Ag [Fm-3m] / AM05 (remark: doubtful) / average DOS within approximately ±0.2 eV of the Fermi level: 0.276 states/eV per atom